DFT results

Task: estimate the mBEEF result for a freestanding sheet of ordered Hf0.5Zr0.5STe.
Answer: electron affinity 5.1 eV

Q: What does r2SCAN give for HfSnS3Se(110) surface [Imm2] (15.6 Å film)?
A: The electron affinity is 5.4 eV.

Q: What does SCAN+rVV10 give for Pb3SnS4(010) surface [P21/m] (4.1 Å film)?
A: The electron affinity is 3.2 eV.

Task: estimate the HISS result for the (11-20) surface of GaAl3P3As [P3m1] (7.8 Å film).
Answer: electron affinity 3.6 eV

Task: estimate the vdW-DF2 result for a freestanding sheet of ordered Sn0.5Ge0.5S0.5Se1.5 [Cm] (2 layers) (remark: doubtful).
Answer: electron affinity 5.8 eV

Task: estimate the r2SCAN result for wolframite-type magnesium molybdate(110) surface [P2/c] (7.2 Å film).
Answer: electron affinity 4.4 eV

Q: What does LDA give for a sheet of Ga2TeSe [P3m1] (3 layers) (remark: doubtful)?
A: The electron affinity is 3.9 eV.

Task: estimate the HISS+SOC result for zinc-blende beryllium polonide(110) surface (10.3 Å film).
Answer: electron affinity 3.3 eV

Q: What does LDA give for the (100) surface of Mg5S4Se [I4/mmm] (7.4 Å film)?
A: The electron affinity is 3.7 eV.

Q: What does LDA give for a freestanding sheet of SnPt2O6?
A: The electron affinity is 5.6 eV.

Task: estimate the optB88-vdW result for a slab model of the (100) surface of barium thioaluminate (about 8 Å thick (on the ordered crystal's own axes), with Te for the outermost S).
Answer: electron affinity 3.3 eV

Q: What does r2SCAN give for ordered Cd0.2Zn0.8S0.6Te0.4(100) surface [Imm2] (8.1 Å film)?
A: The electron affinity is 3.6 eV.

Task: estimate the r2SCAN+D3(BJ)-ATM result for a freestanding sheet of ordered Hf0.6Zr0.4Se2 [C2/m] (2 layers).
Answer: electron affinity 5.1 eV

Task: estimate the HSE03 result for americium(III) chloride(0001) surface [P63/m] (4.1 Å film) (remark: doubtful).
Answer: electron affinity 5.5 eV

Task: estimate the HSE06 result for the (11-20) surface of SnGe4S2Te3 [R3m] (8.1 Å film).
Answer: electron affinity 3.8 eV

Q: What does r2SCAN give for the (010) surface of MgZn2SSe2 [Imm2] (10.0 Å film)?
A: The electron affinity is 3.5 eV.

Task: estimate the PBEsol result for PbSnSe2(100) surface [P4/nmm] (8.5 Å film).
Answer: electron affinity 3.7 eV

Task: estimate the HSE06 result for the (11-20) surface of NaLuSe2 [R-3m] (6.0 Å film).
Answer: electron affinity 2.7 eV

Q: What does HSE06 give for Rb2KOCl(110) surface [Cmcm] (11.8 Å film)?
A: The electron affinity is 0.9 eV.

Task: estimate the GAM result for the (110) surface of Fr2Se [Fm-3m] (14.9 Å film).
Answer: electron affinity 2.2 eV

Q: What does HSE06 give for Cd2OS(110) surface [I-42d] (3.9 Å film)?
A: The electron affinity is 3.8 eV.

Task: estimate the HSE06 result for HgZn2S3(11-20) surface [P3m1] (7.8 Å film).
Answer: electron affinity 3.9 eV

Q: What does LDA give for a freestanding sheet of ordered W0.5Mo0.5SSe (remark: doubtful)?
A: The electron affinity is 4.7 eV.

Task: estimate the LDA result for ilmenite-type zinc metagermanate(10-11) surface [R-3] (8.2 Å film).
Answer: electron affinity 5.4 eV